We ran LDA on Cu2NF [P-4m2, #115] and found that its DOS within ~0.2 eV of E_F is 0.328 states/eV per atom and its average v_F is 3.506 10⁵ m/s.
When Co3NiSi8 [I4/mmm, #139] is calculated with GGA-PBEsol, the calculated band gap is 0.00 eV.